First-principles data

Within RPBE, KTlAl2Cl8 (#65) is found to have a volume of 28.8 Å³ per atom.

Sc4AlN5 (#166) (+5.4% [11-20]/[0001] shear strain) was studied in MACE-MPA-0 (machine-learned potential), where its energy relative to the unstrained cell equals 14.00 meV/atom and its shear stress equals 7.605 GPa.

SiC (P63/mmc) was studied in GGA-PBEsol, where its density of states within about 0.2 eV of the Fermi level equals 0.114 states/eV per atom and its energy relative to the P63mc (form 1) structure equals 712.1 meV/atom.

Rb2BrI (#123) was studied in GGA-PBE, where its density equals 3.816 g/cm³, its mean distance to the nearest neighbour equals 3.736 Å, its lattice constant a equals 4.347 Å, its lattice constant c equals 8.699 Å and its mean distance from the Rb site to its 14 nearest neighbours equals 4.016 Å.

Within GGA-PBEsol, Sc2InAlO6 (R3) (R3 order with 23% unlike pairs) (remark: doubtful: it includes the strain energy of another functional's geometry) is found to have an energy relative to the R3 order with 46% unlike pairs of 16.11 meV/atom.

Within GGA-PBEsol, InBiTe (#156) is found to have a density of states within about 0.4 eV of the Fermi level of 0.528 states/eV per atom.

SrCeO3 (P3m1) (-3% biaxial strain in the (0001) plane) was studied in PBE+U, where its volume equals 15.3 Å³ per atom.

Within PBE0, Sn2SeTe (R-3m) (remark: doubtful: the step to a band edge, which was taken from another method's bands, may not hold here) is found to have a computed band gap of 0.00 eV.

Within r²SCAN, TaWAs2 (#25) (ε_biax = -1.2% in the (100) plane) is found to have a lattice constant a of 3.412 Å, a lattice constant b of 3.348 Å, a lattice constant c of 5.780 Å, a density of 12.94 g/cm³, a mean distance to the nearest neighbour of 2.561 Å and a shortest distance from W to its first shell of neighbours of 2.554 Å.

Within LDA, HfNb3 (P-6m2) (remark: without LO-TO splitting) is found to have a top optical phonon of 237 cm⁻¹.

RbAuTe2 (#194) (keeping the RbYTe2 lattice) was studied in GGA-PBEsol, where its density of states within about 0.2 eV of the Fermi level equals 1.186 states/eV per atom.

MoFeSn (P63/mmc) was studied in GGA-PBEsol, where its energy of formation equals 0.17 eV per atom.

Ta2Mo2SeTe7 (#6) (ε_biax = +1.5% in the (001) plane) was studied in optB88-vdW, where its computed band gap equals 0.00 eV.

Within PET-OMat-S (machine-learned potential), a sheet of GeSe (-3% biaxial strain in its plane) (remark: doubtful: it relaxed to a cell whose proportions differ from the given one's by over 8%) is found to have an energy relative to the unstrained cell of 13.56 meV/atom and a mean in-plane stress, positive in tension of -1.866 N/m.

Within GGA-PBE, Lu2ScAlO6 (#123) is found to have a mean electron mass of 0.47 electron masses.

Within GGA-PBE, ScCuTe2 (#156) (remark: doubtful: the gap is so narrow that the bands may be inverted) is found to have a mean electron mass of 0.58 electron masses.

cubic perovskite CaSnO3 (Pm-3m) was studied in mBJ, where its computed smallest direct gap equals 4.237 eV.

hexagonal Y2O2S (#164) was studied in GGA-PBEsol, where its hole mass (harmonic mean over directions) equals 0.979 m_e.

Within MS2, HfPtS4 (#10) is found to have a computed smallest direct gap of 1.295 eV.

Within MACE-MPA-0 (machine-learned potential), CrTiMoN3 (P3m1) is found to have a bulk modulus of 235 GPa.

alpha-SnCN2H5I3 (#38) ([010] axis strained by +3%, remaining dimensions unchanged) was studied in r²SCAN, where its hole mass (harmonic mean over directions) equals 0.122 m_e, its energy relative to the unstrained cell equals -0.026 meV/atom and its uniaxial stress, positive in tension equals 0.089 GPa.

Within GLLB-SC, GeF2 (#62) ([010] axis strained uniaxially by +3%) is found to have a computed band gap of 6.63 eV.

Within PET-OMAD-S (machine-learned potential), CsKBr2 (#166) (under 2 GPa pressure) is found to have an elastic constant C44 of 17.84 GPa, a Poisson's ratio (Hill average) of 0.347, a longitudinal speed of sound in a polycrystal of 2.942 km/s, a transverse speed of sound in a polycrystal of 1.423 km/s and an elastic Debye temperature of 144.1 K.

LuIn3 (#221) (keeping the LaIn3 lattice) was studied in GGA-PBEsol, where its shear modulus (Hill average) equals 15.74 GPa, its Young's modulus (Hill average) equals 40.98 GPa, its elastic constant C11 equals 55.37 GPa, its elastic constant C12 equals 23.99 GPa, its elastic constant C44 equals 15.78 GPa and its Poisson's ratio (Hill average) equals 0.302.

Within PET-OMat-S (machine-learned potential), NbC (#187) is found to have a lowest optical phonon at the zone centre (negative if imaginary) of 397.9 cm⁻¹.

Within EAM (force field), Co2Ni3CuAl6 (Cm) (-1.5% uniaxial strain along [001]) is found to have a volume of 13.3 Å³ per atom.

Within PET-OMat-S (machine-learned potential), SrNi2Ge2 (#139) is found to have a volume of 18.1 Å³ per atom.

Within GGA-PBE, Ga3AlP2As2 (#25) ([001] axis strained uniaxially by +2%) is found to have a lattice constant a of 3.955 Å, a lattice constant b of 3.956 Å, a lattice constant c of 11.45 Å, a density of 4.151 g/cm³, a mean distance to the nearest neighbour of 2.426 Å and a shortest distance from Al to its first shell of neighbours of 2.406 Å.

Within GGA-PBE, NiAs-type BiNi (P63/mmc) is found to have a density of 11.17 g/cm³, a mean distance to the nearest neighbour of 2.688 Å, a lattice constant a of 4.181 Å, a lattice constant c of 5.256 Å and a mean distance from the Ni site to its 8 nearest neighbours of 2.718 Å. In the lab, it shows a = 4.07, c = 5.34 Å (NiAs type, 55 at% Ni).

Within GGA-PBEsol, SnGeO4 (#65) ([010] axis strained uniaxially by +1.2%) is found to have a longest distance from Ge to its first shell of neighbours of 1.947 Å and a mean transverse strain of -0.104 %.

WO3 (#129) was studied in r2SCAN+rVV10, where its elastic constant C44 equals 61.66 GPa, its Poisson's ratio (Hill average) equals 0.264, its longitudinal speed of sound in a polycrystal equals 6.728 km/s, its transverse speed of sound in a polycrystal equals 3.810 km/s and its elastic Debye temperature equals 525.2 K. Experimentally, WO3 (phase not stated) has a Debye temperature of 380 K (1 to 55 K, calorimetric, heat capacity).

Within PBE+D3(BJ), W4S7Se (#156) (ε_biax = +0.5% in the (0001) plane) is found to have a strain normal to the (0001) plane of -0.161 %.